Simulation summary

An O atom (bonded to 4 In; 3.70 Å from the defect) at interstitial H (charge +1; as a hydroxyl; nearest metals In at 2.6 Å, In at 2.7 Å, In at 2.7 Å, In at 3.0 Å and In at 3.1 Å) in amorphous oxide with a metal composition of In:Ga:Zn = 4:1:1 was studied in r2SCAN (remark: not checked against measurements; a learned potential made the glass; without the cell's charged background, about 0.2 eV higher per unit of positive charge; with the core hole its sign may differ), where its initial-state O 1s binding-energy shift (relative to its element's mean in the defect-free film) equals 0.14 eV and its initial-state O 1s binding-energy shift (relative to the same atom without the defect) equals 0.08 eV.

Within optB88-vdW on rev-vdW-DF2 geometries, an ordered monolayer of the carboxylic acid C7H6O2 (R-COOH → RCOO* + ½ H2, R = phenyl) on bare Nb(110) (5.21 molecules per nm², 2 per cell) (remark: not checked against measurements; noisy by about 0.05 eV) is found to have a work function of the uncoated surface of 4.70 eV.

Within ωB97M-V/SMD//B3LYP-D4, Si-N bond breaking by HF(aq) plus H3O⁺(aq) in SiCN modeled as a SiF3-NHCH3 cluster (3 additional explicit water molecules, 1 M preassociated etchant, associative pathway) (remark: this method missed its lab check) is found to have an electronic energy of the reactant complex relative to the separated reactants of -31.7 kJ/mol, an electronic energy of the first intermediate relative to the separated reactants (adduct) of -101.5 kJ/mol, an electronic energy of the second intermediate relative to the separated reactants (adduct) of -161.0 kJ/mol, an electronic energy of the third transition state relative to the separated reactants (Si-N breaks and H transfer) of -81.9 kJ/mol and an electronic energy of the product complex relative to the separated reactants of -193.0 kJ/mol.

Within r2SCAN, a boron substitutional on gallium adjacent to an aluminum substitutional on gallium in wurtzite GaN (space group P63mc) (charge +1, Cs symmetry, local vibrational mode: the 4th highest of 10 found about its light atoms, mostly of atoms other than the defect's B and Al, in a phonon gap) (remark: further local modes may be missing) is found to have a share of the mode's kinetic energy (on an N 1.53 Å from the defect's B, the higher in share of 2 such) of 0.55, a share of the mode's kinetic energy (on an N 1.53 Å from the defect's B, the lower in share of 2 such) of 0.22 and a share of the mode's kinetic energy (on an N 1.54 Å from the defect's B) of 0.08.